First-principles data

At the mTASK level, Rb4AuHCl2 (space group P2/m) (on the lattice of Cs4AuHCl2) shows a calculated Eg of 5.03 eV.

At the HSE06 level, AlBN2 (space group No. 6) (biaxially strained by -0.75% in the (100) plane) shows a calculated Eg of 2.64 eV.

According to PBEsol, AlPSe4 (space group No. 82) has a calculated Eg of 1.05 eV.

At the CAM-B3LYP level, HfSnSSe3 (space group P3m1) shows a calculated Eg of 3.50 eV.

At the LC-ωPBE level, TlYSSe (space group No. 187) shows a calculated Eg of 5.91 eV.

According to LDA, InAl3As2SbP (space group Pm) has a calculated Eg of 0.61 eV.

When WP (Pnma) is measured, the band gap is 0 eV (B31, a metal, no gap). According to LDA, MnP-type WP has a calculated Eg of 0.00 eV.

According to r²SCAN, the strontium palladium platinum oxide SrPdPt2O6 (space group No. 65) (biaxially strained by +1.5% in the (100) plane) (remark: doubtful: the gap is so narrow that the bands may be crossed or inverted) has a calculated Eg of 0.10 eV.

According to HSE06, CdCu2SiSe2Te2 (space group No. 5) has a calculated Eg of 1.36 eV.

At the HSE06 level, intermetallic Pd3Ag (space group No. 166) shows a calculated Eg of 0.00 eV.

According to r²SCAN, Sr2YLaIr (space group P4/mmm) has a calculated Eg of 0.00 eV.

When unstrained SiC (2H, P63mc) is measured, the band gap is 3.3 eV (298 K, indirect, approximate). According to DD-r2SCANH, 2H-SiC (applied [1-100]–[11-20] shear of +4.5%) has a calculated Eg of 3.32 eV.

At the evGW0@r2SCAN level, the barium gold phosphide Ba2AuP (space group No. 225) shows a calculated Eg of 1.10 eV.

According to r²SCAN, As2STeSe (space group P2/m) has a calculated Eg of 0.56 eV.

According to HSE06, the actinium gallium fluoride AcGaF6 (space group No. 166) (external pressure of 8 GPa) has a calculated Eg of 9.01 eV.

According to PBEsol+DMFT, MgTiCu2Ga2 (space group P-3m1) has a calculated Eg of 0.00 eV.